Formula, Space group, System, Theory, net unpaired spin on all hafnium atoms combined [electrons], net unpaired spin on all nitrogen atoms combined [electrons], net unpaired spin on all oxygen atoms combined [electrons]
monoclinic HfO2, P21/c, "N on O's site next to N on O's site, charge +1, spin 1/2, on the O site with 3 Hf at a mean 2.08 Å and the O site with 3 Hf at a mean 2.08 Å, about C1 symmetry", DD-PBE0 on HSE06 geometries, 0.08, 0.84, 0.08